We ran HSE on YGaN2 in Pmc21 and found that its Nv*K* (electrons, HSE06) is 1.1, its minimum eigenvalue of the electron effective mass tensor at the HSE06 level is 0.16 m_0, its largest principal electron effective mass (HSE06) is 0.40 m_0, its minimum vertical separation between the two lowest conduction bands near the CBM (HSE06) is 2.09 eV, its assured Fermi surface complexity factor for electrons from HSE06 is 1.1 and its assured electron density-of-states effective mass (HSE06) is 0.28 m_0. When Ba2ZnN2 in I4/mmm is calculated with HSE, the Nv*K* (electrons, HSE06) is 2.6, the minimum eigenvalue of the electron effective mass tensor at the HSE06 level is 0.36 m_0, the largest principal electron effective mass (HSE06) is 1.05 m_0, the minimum vertical separation between the two lowest conduction bands near the CBM (HSE06) is 1.33 eV, the assured Fermi surface complexity factor for electrons from HSE06 is 2.6 and the assured electron density-of-states effective mass (HSE06) is 1.22 m_0. When GaAsO4 in C2221 is calculated with HSE, the Nv*K* (electrons, HSE06) is 1, the minimum eigenvalue of the electron effective mass tensor at the HSE06 level is 0.48 m_0, the largest principal electron effective mass (HSE06) is 0.49 m_0, the minimum vertical separation between the two lowest conduction bands near the CBM (HSE06) is 2.7 eV, the assured Fermi surface complexity factor for electrons from HSE06 is 1 and the assured electron density-of-states effective mass (HSE06) is 0.47 m_0. When BaY2O4 in Pnma is calculated with HSE, the Nv*K* (electrons, HSE06) is 1.2, the minimum eigenvalue of the electron effective mass tensor at the HSE06 level is 0.38 m_0, the largest principal electron effective mass (HSE06) is 1.11 m_0, the minimum vertical separation between the two lowest conduction bands near the CBM (HSE06) is 0.44 eV, the assured Fermi surface complexity factor for electrons from HSE06 is 1.2 and the assured electron density-of-states effective mass (HSE06) is 0.70 m_0. When TaSb3O7 in P2_1 is calculated with HSE, the Nv*K* (electrons, HSE06) is 1.1, the minimum eigenvalue of the electron effective mass tensor at the HSE06 level is 0.52 m_0, the largest principal electron effective mass (HSE06) is 1.51 m_0, the minimum vertical separation between the two lowest conduction bands near the CBM (HSE06) is 0.22 eV, the assured Fermi surface complexity factor for electrons from HSE06 is 1.1 and the assured electron density-of-states effective mass (HSE06) is 0.79 m_0. We ran HSE on gamma-Ca2SiO4 in Pnma and found that its Nv*K* (electrons, HSE06) is 1, its minimum eigenvalue of the electron effective mass tensor at the HSE06 level is 0.54 m_0, its largest principal electron effective mass (HSE06) is 0.62 m_0, its minimum vertical separation between the two lowest conduction bands near the CBM (HSE06) is 0.94 eV, its assured Fermi surface complexity factor for electrons from HSE06 is 1 and its assured electron density-of-states effective mass (HSE06) is 0.55 m_0. When Ca2In2O5 in Ima2 is calculated with HSE, the Nv*K* (electrons, HSE06) is 1, the minimum eigenvalue of the electron effective mass tensor at the HSE06 level is 0.35 m_0, the largest principal electron effective mass (HSE06) is 0.39 m_0, the assured Fermi surface complexity factor for electrons from HSE06 is 1, the assured electron density-of-states effective mass (HSE06) is 0.36 m_0 and the minimum vertical separation between the two lowest conduction bands near the CBM (HSE06, up to 5 eV) is 3.12 eV. When calcite-type gallium borate in R-3c is calculated with HSE, the Nv*K* (electrons, HSE06) is 1.2, the minimum eigenvalue of the electron effective mass tensor at the HSE06 level is 0.45 m_0, the largest principal electron effective mass (HSE06) is 1.57 m_0, the minimum vertical separation between the two lowest conduction bands near the CBM (HSE06) is 2.19 eV, the assured Fermi surface complexity factor for electrons from HSE06 is 1.2 and the assured electron density-of-states effective mass (HSE06) is 0.67 m_0. When BaMg2O3 in Immm is calculated with HSE, the Nv*K* (electrons, HSE06) is 1.1, the minimum eigenvalue of the electron effective mass tensor at the HSE06 level is 0.36 m_0, the largest principal electron effective mass (HSE06) is 0.92 m_0, the minimum vertical separation between the two lowest conduction bands near the CBM (HSE06) is 2.16 eV, the assured Fermi surface complexity factor for electrons from HSE06 is 1.1 and the assured electron density-of-states effective mass (HSE06) is 0.58 m_0.